First-principles data

ωB97M-V/SMD//B3LYP-D4 predicts that the second intermediate in the aqueous cleavage of the Ge-Ge bond of Ge(GeH3)2(OH)-GeH3 (a cluster model of germanium) by OH⁻ (3 further explicit waters, etchant at 1 mol/L, associative path; at this point: with the bond broken and a new group on the center) has an intrinsic atomic orbital (IAO) charge on the Ge center of 0.89 e and an IAO charge on the leaving Ge of -0.39 e.
ωB97M-V/SMD//B3LYP-D4 gives the GeH₃-SiH₃ cluster model of SiGe at the second transition state of germanium–silicon bond scission by OH⁻ in aqueous medium (3 further explicit waters, etchant at 1 mol/L, direct path with no adduct; at this point: H transfer) an intrinsic atomic orbital (IAO) charge on the Ge center of 0.79 e and an IAO charge on the leaving Si of 0.01 e.
ωB97M-V/SMD//B3LYP-D4 gives the third intermediate in the aqueous cleavage of the Ge-Ge bond of GeH2(OH)-GeH3 (a cluster model of germanium) by F⁻ (3 further explicit waters, etchant at 1 mol/L, associative path; at this point: with the bond broken and a new group on the center) an intrinsic atomic orbital (IAO) charge on the Ge center of 1.20 e, an IAO charge on the leaving Ge of -0.40 e and a Wiberg bond index (WBI) for the new Ge-F bond of 0.51.
ωB97M-V/SMD//B3LYP-D4 gives the second intermediate in the aqueous cleavage of the Ge-Si bond of GeH(SiH3)F-SiH3 (a cluster model of SiGe) by water (3 further explicit waters, in pure water, associative path; at this point: with the bond broken and a new group on the center) an intrinsic atomic orbital (IAO) charge on the Ge center of 1.05 e, an IAO charge on the leaving Si of -0.23 e and a Wiberg bond index (WBI) for the new Ge-O bond of 0.78.
ωB97M-V/SMD//B3LYP-D4 gives the third transition state in the aqueous oxidation of the Ge-Si bond of Ge(GeH3)(SiH3)(OH)-SiH3 (a cluster model of SiGe) by H2O2 (3 further explicit waters, etchant at 1 mol/L, multistep oxidation; at this point: Ge-O forms and O-O breaks) an intrinsic atomic orbital (IAO) charge on the Ge center of 0.02 e, an IAO charge on the leaving Si of 1.02 e and a Wiberg bond index of the forming Ge–O bond of 0.13.
ωB97M-V/SMD//B3LYP-D4 gives the fifth transition state in the aqueous oxidation of the Ge-Si bond of GeH(OH)2-SiH3 (a cluster model of SiGe) by H2O2 (3 further explicit waters, etchant at 1 mol/L, multistep oxidation; at this point: Ge-O forms, O-O breaks and 3 H transfers) an intrinsic atomic orbital (IAO) charge on the Ge center of 0.57 e, an IAO charge on the leaving Si of 1.02 e and a Wiberg bond index of the forming Ge–O bond of 0.23.
ωB97M-V/SMD//B3LYP-D4 predicts that the third transition state in the aqueous cleavage of the Ge-Ge bond of Ge(GeH3)3-GeH3 (a cluster model of germanium) by water (3 further explicit waters, in pure water, direct path with no adduct; at this point: H transfer) has an intrinsic atomic orbital (IAO) charge on the Ge center of 0.40 e and an IAO charge on the leaving Ge of -0.17 e.
ωB97M-V/SMD//B3LYP-D4 gives the intermediate species in Ge–Si bond rupture via F⁻ attack on GeH₂(SiH₃)-SiH₃ (a molecular model of SiGe) in aqueous medium (3 further explicit waters, etchant at 1 mol/L, direct path with no adduct; at this point: with the bond broken and a new group on the center) an intrinsic atomic orbital (IAO) charge on the Ge center of 0.69 e and an IAO charge on the leaving Si of -0.29 e.